1. rhombohedral Th₂Co₁₇, uniaxially strained by +3% along [11-20], zero transverse strain: PBEsol theoretical band gap 0.0 eV
2. monoclinic Bi2 Ni3 Sn2 in Cm: rSCAN (remark: doubtful: the k-mesh, or the interpolation on it, may be too coarse) density of states within about 0.2 eV of the Fermi energy 0.406 states/eV per atom
3. orthorhombic Fe3 Na1 Si2 in Imma: PBE magnetization M 0.8 μB/atom
4. trigonal Cd2 Mg6 S5 Se3 in P3m1, +3% biaxial strain parallel to (0001), zero out-of-plane strain: PBE+D3(BJ) directionally averaged hole effective mass (harmonic mean) 0.461 m0